amorphous InGaZnO4 of low density (4.75 g/cm³), O atom (neighbours Ga at 1.81 Å (which has 4 O), In at 2.12 Å (6 O), In at 2.15 Å (6 O); 1.58 Å from the defect) at an O vacancy (charge +2; the missing O was bonded to 3 In and 1 Ga; nearest metals In at 2.0 Å, Ga at 2.2 Å, In at 2.4 Å, In at 2.8 Å and Zn at 3.5 Å) by LAK on r2SCAN geometries (remark: such values missed their lab check; a learned potential made the glass) → ¹⁷O NMR quadrupolar coupling parameter C_Q 4.84 MHz, η<sub>Q</sub> 0.28